Calculated properties

Formula; System; Theory; Remark; E_CBM - E(+1/-1) [eV]; E(+1/-1) - E_VBM [eV]
N_O defect in melt-quenched amorphous InGaZnO4 (quench rate: 3 K/ps); threefold O site in the pristine host, with Ga at 1.87 Å, Zn at 2.06 Å and In at 2.12 Å; HISS; "a learned potential made the glass; not checked against measurements, and a related check on crystals missed; one site in one model"; 1.51; 1.89